DFT results

Calculations on the reaction O-H* + Hf(OtBu)4 → O-Hf(OtBu)3* + tBuOH (Hf(OtBu)4 = tetrakis(tert-butoxo)hafnium) at a full inhibitor layer of butylphosphonic acid (bound by BuPO3H2 + OH* → PC4H10O3* + H2O; 3.3 per nm²), less one molecule per cell, on amorphous HfO2 film surface with an areal OH density of 6.7/nm² (1.19 nm² cell, gas at 10 Pa) with transition-state theory on optB88-vdW//r2SCAN+rVV10 (remark: not checked against measurements; a surface atom is drawn up, over an unknown barrier; an unconfirmed saddle; one patch of a glass that a learned potential made; with estimated vibrations) yield a log10(k_−1/s⁻¹) for the reverse step at 250 °C of 12.0 and a log10 of the probability of reaction per gas-surface collision at 250 °C of -4.2. Calculations on the gas-phase ion-pair formation e⁻ + Hf(MeCp)Me → Hf(MeCp)⁺ + CH3⁻ + e⁻ with r2SCAN-D4//ωB97X-D3(BJ) (remark: not checked against measurements; a ground state's spin is unsure) yield a thermochemical reaction threshold ΔE(0 K) of 8.90 eV. With transition-state theory on optB88-vdW//r2SCAN+rVV10, we obtain for the reaction [C2H3O2]* + TiCl4 → Cl* + [C2H3O2]TiCl3* at a full inhibitor layer of acetic acid (bound by AcOH + OH* → C2H3O2* + H2O; 4.1 per nm²), less one molecule per cell, on amorphous TiO2 film surface with an areal OH density of 4.1/nm² (1.46 nm² cell, gas at 10 Pa) (remark: not checked against measurements; one patch of a glass that a learned potential made; the product can fall back, so it assumes a further step that takes 1 s; with estimated vibrations) a log10(r_net / s⁻¹) per site at 150 °C, competing reactions neglected of -3.7, a log10(r_net / s⁻¹) per site at 250 °C, competing reactions neglected of -5.3 and a log10(r_net / s⁻¹) per site at 350 °C, competing reactions neglected of -6.6. Calculations on the reaction Al-O + H2O → Al-OH + H-O of one molecule with one Al-O bond in amorphous Al3O3N network (at one 1.85 Å bond picked for a low transition state, with the attacked Al bonded to 4 O and 1 N, and the leaving O to 3 Al at angles of 132° and 139° to the bond) with PBE0-D3(BJ) on r2SCAN+rVV10 geometries (remark: not checked against measurements; a learned potential made the glass; other bonds change too; the search is unsure in glasses with a metal) yield a ΔE(free molecule + empty glass → pre-reaction complex) of -0.13 eV. Calculations on a Zn atom (bonded to 4 O; 3.99 Å from the defect) at interstitial H (charge -1; as a hydroxyl; nearest metals Ga at 2.4 Å, Zn at 2.6 Å, In at 2.8 Å, In at 2.9 Å and Ga at 3.2 Å) in non-crystalline In–Ga–Zn oxide with [In]:[Ga]:[Zn] = 1:4:1 with DFT-r2SCAN (remark: not checked against measurements; a learned potential made the glass; metals trap two of the electrons, and in HSE06 such forms are almost never as stable as charge +1; without the cell's charged background, about 0.2 eV higher per unit of positive charge; with the core hole its sign may differ) yield a Zn 1s binding energy shift in the initial-state approximation, relative to the Zn mean in the pristine film of 0.30 eV and an initial-state Zn 1s core-level shift (CLS) from the same atom's binding energy in the pristine structure of -0.07 eV. With r2SCAN-D4/SMD//B3LYP-D4, we obtain for the reaction HF + Ta(O)(OH)2(NHTa(O)(OH)2) → Ta(O)(OH)2(NH2) + Ta(O)F(OH)2 in aqueous solution (undissociated molecules at 1 mol/L in pure water, no explicit solvent) (remark: checked against only a few measurements; the continuum hydrates HF too weakly) a reaction free energy at 25 °C of -84.4 kJ mol⁻¹. With DFT-r2SCAN, we obtain for the Al adatom on Al/Lu-terminated C15 Al2Lu(110) (ideal cut, lowest-energy termination) (remark: this method missed its lab check on pure metals' adatoms; uses lower magnetic states in which it wasn't relaxed; a lower electronic state may exist; this ideal face wouldn't be stable in equilibrium) an activation energy for migration along [-110] of 1.76 eV. With harmonic transition-state theory on optB88-vdW//rev-vdW-DF2, we obtain for the dissociation of adsorbed AlI into adsorbed Al and I on the Al-terminated Al3Ta(110) surface (remark: the same calculation in rev-vdW-DF2 missed its lab check on barriers; the surface itself rearranges; the saddle has no imaginary mode on a rigid slab) a decadic logarithm of the forward rate coefficient in s⁻¹ at 200 °C of 11.4, a decadic logarithm of the forward rate coefficient in s⁻¹ at 300 °C of 11.6 and a decadic logarithm of the forward rate coefficient in s⁻¹ at 400 °C of 11.8.